According to revTPSS, ordered Ta0.5Nb0.5RuCoPt in Pmmm (1/1 SL) has a density of states within about 0.4 eV of the Fermi level of 0.732 states/eV per atom. According to r2SCAN+SOC, CaYS2 in P4/mmm has a density of states within about 0.4 eV of the Fermi level of 0.278 states/eV per atom. At the WC level, ordered SnMo0.5W0.5O4 in Pmm2 (2/2 SL) shows a density of states within about 0.4 eV of the Fermi level of 0.560 states/eV per atom. At the BEEF-vdW level, 1T-ZrTe2 in P-3m1 shows a density of states within about 0.4 eV of the Fermi level of 0.337 states/eV per atom. At the PBEsol level, Rh8CuNi in P4/nmm (2 + 2 superlattice) shows a density of states within about 0.4 eV of the Fermi level of 1.409 states/eV per atom. At the HSE06 level, CrRu2Zn2 in I4/mmm shows a density of states within about 0.4 eV of the Fermi level of 0.334 states/eV per atom. According to r2SCAN, HfTiV6 in P21/m (2 + 2 superlattice) has a density of states within about 0.4 eV of the Fermi level of 1.492 states/eV per atom. At the rVV10 level, alpha-Ta2C shows a density of states within about 0.4 eV of the Fermi level of 0.284 states/eV per atom. At the PBEsol level, Hf2Zr4Pt3Rh3 in Pmmm (1/1 SL) shows a density of states within about 0.4 eV of the Fermi level of 0.544 states/eV per atom. At the r2SCAN level, AuAl in P21/m shows a density of states within about 0.4 eV of the Fermi level of 0.216 states/eV per atom. According to PBEsol, Hf4MnFe3 in P4/mmm (remark: doubtful: the average over energy may be far from the value at the Fermi level itself, and can even change the other way) has a density of states within about 0.4 eV of the Fermi level of 0.655 states/eV per atom. At the LDA level, cubic Ti2C shows a density of states within about 0.4 eV of the Fermi level of 0.550 states/eV per atom. At the optB86b-vdW level, Zr6PtPd in Pm-3 shows a density of states within about 0.4 eV of the Fermi level of 1.150 states/eV per atom. According to optB88-vdW, Sc2AsS in R-3m has a density of states within about 0.4 eV of the Fermi level of 0.414 states/eV per atom. At the r2SCAN+D3(BJ) level, HfV3 in P4/nmm shows a density of states within about 0.4 eV of the Fermi level of 1.439 states/eV per atom. At the vdW-DF3-opt1 level, V2CoNiSi2 in P-6m2 (1/1 SL) shows a density of states within about 0.4 eV of the Fermi level of 1.004 states/eV per atom.